DFT results

PBE predicts that InGaNAs [Pmm2] has a ΔEf of 0.03 eV per atom.
MACE-MPA-0+D3(BJ) (machine-learned potential) gives CaAgPO4 [Cmcm] a ΔEf of -2.40 eV per atom.
PBE gives lanthanum scandate [P3m1] a ΔEf of -3.35 eV per atom.
PBEsol gives ordered Hf1.5Zr0.5N [Imma] (remark: doubtful: it includes the strain energy of another functional's geometry) a ΔEf of -1.38 eV per atom.